Computed values

HSE06 predicts that RbAu<sub>2</sub>Br<sub>7</sub> (space group P-1) has a calculated electronic band gap of 1.5 eV.